{"compound": "BiSb3S2Te4", "space_group": "Pm, No. 6", "system": "ultrathin sheet, 2 layers", "method": "HSE06+D3", "average nearest-neighbor distance ⟨d_NN⟩ [Å]": 2.778, "thickness d from the bottommost to the topmost atom [Å]": 17.56, "mean interlayer spacing ⟨d⟩ [Å]": 10.18}
{"compound": "Ti6O", "space_group": "C2/m, No. 12", "system": "boron atom occupying an oxygen lattice site, 1 in 4", "method": "MACE-MPA-0 (machine-learned potential)", "substitutional energy [eV]": 5.36}
{"compound": "K3NaO2", "space_group": "P-3m1", "method": "SevenNet-0+D3(BJ) (machine-learned potential)", "remark": "doubtful: it relaxed to a cell whose proportions differ from the given one's by over 8%", "volume per atom [A^3/atom]": 27.5}
{"compound": "Ag4Cd2Ge2SeSTe6", "space_group": "Pm, No. 6", "method": "MS1", "remark": "doubtful: it includes the strain energy of another functional's geometry", "mixing energy relative to Ag2CdGeSeTe3 and Ag2CdGeSTe3 in the Ama2 structure [meV per atom]": -0.423}